* orthorhombic Br2 Cl1 F1 K4 (space group Imma): r2SCAN+rVV10 electron DOS effective mass 0.45 m0, effective conduction band density of states (300 K) 7.5e+18 cm⁻³, energy separation to the next conduction band 1.23 eV, mh* 3.2 m0, mdh* 6.0 m0, effective DOS Nv (T = 300 K) 3.7e+20 cm⁻³
* Sr2LaInSe5 (space group Cmc21): r2SCAN+rVV10 electron DOS effective mass 0.29 m0, effective conduction band density of states (300 K) 3.9e+18 cm⁻³, energy separation to the next conduction band 0.47 eV, mh* 1.7 m0, mdh* 3.9 m0, effective DOS Nv (T = 300 K) 2e+20 cm⁻³
* monoclinic potassium lanthanum cerium selenide (K3LaCe2Se6) (space group C2/m): r2SCAN+rVV10 electron DOS effective mass 22 m0, effective conduction band density of states (300 K) 2.6e+21 cm⁻³, splitting between the lowest CB and the next like-spin CB 0.00 eV, mdh* 31 m0, effective DOS Nv (T = 300 K) 4.4e+21 cm⁻³, valence-band separation Ev1 − Ev2 within the VBM spin channel 1.56 eV
* monoclinic lead cadmium fluoride (PbCd2F6) (space group C2/m): r²SCAN electron DOS effective mass 0.76 m0, effective conduction band density of states (300 K) 1.7e+19 cm⁻³, energy separation to the next conduction band 1.82 eV, mh* 1.8 m0, mdh* 4.8 m0, effective DOS Nv (T = 300 K) 2.6e+20 cm⁻³
* triclinic Al2 Ca3 F2 O13 Si3 Ti1 (space group P-1): r²SCAN electron DOS effective mass 3.4 m0, effective conduction band density of states (300 K) 1.6e+20 cm⁻³, energy separation to the next conduction band 0.04 eV, mh* 9.4 m0, mdh* 8.3 m0, effective DOS Nv (T = 300 K) 6e+20 cm⁻³
* tetragonal barium tin vanadium oxide (Ba2SnVO6) (space group I4/mmm): r2SCAN+U electron DOS effective mass 5.4 m0, effective conduction band density of states (300 K) 3.1e+20 cm⁻³, splitting between the lowest CB and the next like-spin CB 0.11 eV, mh* 7.0 m0, mdh* 6.2 m0, effective DOS Nv (T = 300 K) 3.8e+20 cm⁻³
* hexagonal H1 Hf1 Sb1 (space group P-6m2): r²SCAN electron DOS effective mass 0.68 m0, effective conduction band density of states (300 K) 1.4e+19 cm⁻³, energy separation to the next conduction band 0.00 eV, mh* 0.030 m0, mdh* 0.065 m0, effective DOS Nv (T = 300 K) 4.1e+17 cm⁻³
* monoclinic radium gadolinium silver sulfide (Ra2GdAg5S6) (space group C2/m): r²SCAN electron DOS effective mass 0.94 m0, effective conduction band density of states (300 K) 2.3e+19 cm⁻³, splitting between the lowest CB and the next like-spin CB 0.24 eV, mh* 1.0 m0, mdh* 1.1 m0, effective DOS Nv (T = 300 K) 2.9e+19 cm⁻³
* C22H18CdN8O8 (space group P-1): r2SCAN+rVV10 electron DOS effective mass 6.8 m0, effective conduction band density of states (300 K) 4.5e+20 cm⁻³, energy separation to the next conduction band 0.07 eV, mh* 13 m0, mdh* 12 m0, effective DOS Nv (T = 300 K) 1.1e+21 cm⁻³
* MgFeInO4 (space group Imma): r2SCAN+U electron DOS effective mass 11 m0, effective conduction band density of states (300 K) 9.2e+20 cm⁻³, splitting between the lowest CB and the next like-spin CB 0.00 eV, mh* 1.8 m0, mdh* 3.2 m0, effective DOS Nv (T = 300 K) 1.5e+20 cm⁻³
* Tl2Ni(SeO3)2 (space group C2/m): r2SCAN+U+rVV10 electron DOS effective mass 14 m0, effective conduction band density of states (300 K) 1.3e+21 cm⁻³, splitting between the lowest CB and the next like-spin CB 1.19 eV, mh* 3.3 m0, mdh* 4.5 m0, effective DOS Nv (T = 300 K) 2.4e+20 cm⁻³
* BaP2TeO8 (space group R32): r²SCAN electron DOS effective mass 5.2 m0, effective conduction band density of states (300 K) 3e+20 cm⁻³, energy separation to the next conduction band 0.00 eV, mh* 7.7 m0, mdh* 14 m0, effective DOS Nv (T = 300 K) 1.3e+21 cm⁻³
* monoclinic F2 O4 Pb2 Se1 (space group C2/c): r²SCAN electron DOS effective mass 1.5 m0, effective conduction band density of states (300 K) 4.7e+19 cm⁻³, energy separation to the next conduction band 0.42 eV, mh* 1.3 m0, mdh* 3.0 m0, effective DOS Nv (T = 300 K) 1.3e+20 cm⁻³
* tetragonal ordered In0.5Al0.5F2 (space group I4/mcm): r²SCAN electron DOS effective mass 1.3 m0, effective conduction band density of states (300 K) 3.8e+19 cm⁻³, energy separation to the next conduction band 0.00 eV, mh* 5.1 m0, mdh* 6.7 m0, effective DOS Nv (T = 300 K) 4.4e+20 cm⁻³
* triclinic C24H18BrCo2KO8 (space group P-1): r2SCAN+rVV10 electron DOS effective mass 3.3 m0, effective conduction band density of states (300 K) 1.5e+20 cm⁻³, energy separation to the next conduction band 0.10 eV, mdh* 22 m0, effective DOS Nv (T = 300 K) 2.7e+21 cm⁻³, energy separation between the two highest valence bands 0.00 eV
* Ag3(NO3)2(N3) (space group Cmc21): r²SCAN electron DOS effective mass 3.9 m0, effective conduction band density of states (300 K) 1.9e+20 cm⁻³, energy separation to the next conduction band 0.04 eV, mh* 2.7 m0, mdh* 5.1 m0, effective DOS Nv (T = 300 K) 2.9e+20 cm⁻³
* K2CeNpN4 (space group P2/m): r²SCAN electron DOS effective mass 5.2 m0, effective conduction band density of states (300 K) 3e+20 cm⁻³, splitting between the lowest CB and the next like-spin CB 0.00 eV, mh* 2.9 m0, mdh* 2.8 m0, effective DOS Nv (T = 300 K) 1.1e+20 cm⁻³
* monoclinic O12 Sb1 Se4 V1 (space group P2_1/c): r²SCAN electron DOS effective mass 5.4 m0, effective conduction band density of states (300 K) 3.1e+20 cm⁻³, splitting between the lowest CB and the next like-spin CB 0.00 eV, energy separation to the opposite-spin conduction band minimum 0.27 eV, mh* 12 m0, mdh* 7.4 m0
* hexagonal cesium tantalum sulfide (CsTaS3) (space group P6_3mc): r2SCAN+rVV10 electron DOS effective mass 1.9 m0, effective conduction band density of states (300 K) 6.4e+19 cm⁻³, energy separation to the next conduction band 1.36 eV, mh* 1.2 m0, mdh* 1.2 m0, effective DOS Nv (T = 300 K) 3.3e+19 cm⁻³
* KMgCl2F (space group P4/mmm): r²SCAN electron DOS effective mass 0.42 m0, effective conduction band density of states (300 K) 6.9e+18 cm⁻³, energy separation to the next conduction band 0.88 eV, mh* 1.6 m0, mdh* 2.2 m0, effective DOS Nv (T = 300 K) 8.2e+19 cm⁻³
* MnVSb2O8 (space group Cmmm): r2SCAN+U electron DOS effective mass 6.1 m0, effective conduction band density of states (300 K) 3.8e+20 cm⁻³, splitting between the lowest CB and the next like-spin CB 0.79 eV, mh* 8.3 m0, mdh* 7.3 m0, effective DOS Nv (T = 300 K) 5e+20 cm⁻³
* monoclinic Ca2 P1 Sb1 Zn1 (space group P2_1/m): r2SCAN+rVV10 electron DOS effective mass 2.0 m0, effective conduction band density of states (300 K) 7.3e+19 cm⁻³, energy separation to the next conduction band 0.00 eV, mh* 0.23 m0, mdh* 0.35 m0, effective DOS Nv (T = 300 K) 5.2e+18 cm⁻³
* rhombohedral Co(NH3)3(CN)3 (space group R-3): r2SCAN+rVV10 electron DOS effective mass 23 m0, effective conduction band density of states (300 K) 2.7e+21 cm⁻³, energy separation to the next conduction band 0.00 eV, energy separation between the two highest valence bands 0.00 eV
* spinel MnCr2S4 (space group Fd-3m): r²SCAN electron DOS effective mass 1.4 m0, effective conduction band density of states (300 K) 4.1e+19 cm⁻³, splitting between the lowest CB and the next like-spin CB 0.04 eV, energy separation to the opposite-spin conduction band minimum 0.18 eV, mh* 3.3 m0, mdh* 11 m0
* Cs2NaAs (space group P63/mmc): r2SCAN+rVV10 electron DOS effective mass 0.19 m0, effective conduction band density of states (300 K) 2.2e+18 cm⁻³, energy separation to the next conduction band 1.32 eV, mh* 4.1 m0, mdh* 9.8 m0, effective DOS Nv (T = 300 K) 7.7e+20 cm⁻³
* C4H8N2O5 (space group Pnma): r2SCAN+rVV10 electron DOS effective mass 4.5 m0, effective conduction band density of states (300 K) 2.4e+20 cm⁻³, energy separation to the next conduction band 0.03 eV, mh* 11 m0, mdh* 20 m0, effective DOS Nv (T = 300 K) 2.2e+21 cm⁻³
* orthorhombic strontium yttrium telluride (SrY2Te4) (space group Pnma): r2SCAN+rVV10 electron DOS effective mass 0.58 m0, effective conduction band density of states (300 K) 1.1e+19 cm⁻³, energy separation to the next conduction band 0.15 eV, mh* 0.55 m0, mdh* 0.88 m0, effective DOS Nv (T = 300 K) 2.1e+19 cm⁻³
* orthorhombic As1 Bi3 S6 (space group Cmc2_1): r2SCAN+rVV10 electron DOS effective mass 2.5 m0, effective conduction band density of states (300 K) 1e+20 cm⁻³, energy separation to the next conduction band 0.00 eV, mh* 1.4 m0, mdh* 5.1 m0, effective DOS Nv (T = 300 K) 2.8e+20 cm⁻³
* Rb3Tl2Br9 (space group P-3m1): r2SCAN+rVV10 electron DOS effective mass 0.16 m0, effective conduction band density of states (300 K) 1.5e+18 cm⁻³, energy separation to the next conduction band 2.58 eV, mh* 1.8 m0, mdh* 5.8 m0, effective DOS Nv (T = 300 K) 3.5e+20 cm⁻³
* Al2TiI6Br2 (space group C2/m): r2SCAN+U+rVV10 electron DOS effective mass 15 m0, effective conduction band density of states (300 K) 1.5e+21 cm⁻³, splitting between the lowest CB and the next like-spin CB 0.36 eV, mdh* 13 m0, effective DOS Nv (T = 300 K) 1.2e+21 cm⁻³, valence-band separation Ev1 − Ev2 within the VBM spin channel 0.09 eV
* orthorhombic Na3 S2 Se2 Ta1 (space group Fmm2): r2SCAN+rVV10 electron DOS effective mass 2.3 m0, effective conduction band density of states (300 K) 8.8e+19 cm⁻³, energy separation to the next conduction band 0.02 eV, mh* 0.81 m0, mdh* 0.85 m0, effective DOS Nv (T = 300 K) 2e+19 cm⁻³
* monoclinic yttrium iridium oxide (YIrO4) (space group P2_1/c): r²SCAN electron DOS effective mass 5.8 m0, effective conduction band density of states (300 K) 3.5e+20 cm⁻³, splitting between the lowest CB and the next like-spin CB 0.07 eV, mh* 2.5 m0, mdh* 6.8 m0, effective DOS Nv (T = 300 K) 4.4e+20 cm⁻³